Calculated properties

Co2NiSi6 (space group I4/mmm, no. 139), biaxially strained by +2% in the (100) plane, cell otherwise fixed by optB88-vdW → density of electronic states g(E) within roughly 0.2 eV on either side of the Fermi level 0.286 states/eV per atom